Computed values

We ran hybrid DFT (HSE06) on Sc3P (Pnma, no. 62) and found that its near-Fermi-level density of states (DOS, window half-width ≈ 0.4 eV) is 0.530 states/eV per atom.